{"compound": "amorphous In-Ga oxide (In:Ga = 1:5)", "system": "Ga atom (bonded to 4 O; to 5 O without the defect; 3.80 Å from the defect) at an O vacancy holding one H (charge +1; as H on metal; the missing O was bonded to 1 In and 2 Ga; nearest metals Ga at 1.7 Å, In at 2.2 Å, Ga at 2.8 Å, Ga at 3.0 Å and Ga at 3.3 Å)", "method": "r2SCAN meta-GGA", "remark": "not checked against measurements; a learned potential made the glass; includes a lasting rearrangement of the glass; without the cell's charged background, about 0.2 eV higher per unit of positive charge; with the core hole its sign may differ", "initial-state Ga 1s core-level binding energy shift relative to the Ga average in the defect-free film [eV]": 0.34, "change in the atom's initial-state Ga 1s binding energy on introducing the defect [eV]": 0.13}